First-principles data

| Formula | Space group | Method | Nearest neighbours (Tl–O) [Å] | Nearest neighbours (Tl–Te) [Å] |
|---|---|---|---|---|
| Tl4OTe | P2_1/m | r²SCAN+rVV10 | 2.28 | 3.14 |